cubic tantalum metal (Ta) (Im-3m, cubic), randomly distributed N interstitials, defect-to-lattice-site ratio 6.0:100 by r2SCAN on PBEsol geometries -> density of states at the Fermi level 0.98 states/(eV atom)
Ti-doped polar orthorhombic ZrO2 (Pca2₁) with Ti on 6.25% of cation sites, (111)-oriented film at -3% biaxial strain, single Zr30Ti2O64 special quasirandom structure by r²SCAN (remark: not checked against measurements) -> mean static permittivity (at fixed strain) 26.0, static permittivity normal to the film (at fixed strain) 28.3, mean optical permittivity 5.17, static permittivity along the long axis a (at fixed strain) 21.8, static permittivity along b (at fixed strain) 26.8, static permittivity along the polar axis c (at fixed strain) 29.2
gas-phase EI fragmentation BFCl + e⁻ → [BCl]⁺ + F + 2e⁻ by ωB97M-V//ωB97X-D3(BJ) (remark: not checked against measurements) -> thermochemical threshold energy at 0 K 15.23 eV
α-quartz SiO2 (P3221), Sb on Si's site, in its lowest form at each charge by HSE06 (remark: not checked against measurements) -> transition level above valence band (0/-1) 4.06 eV, pressure coefficient of the transition level's height above the valence band (0/-1) 80 meV/GPa, pressure coefficient of the transition level's depth below the conduction band (0/-1) 25 meV/GPa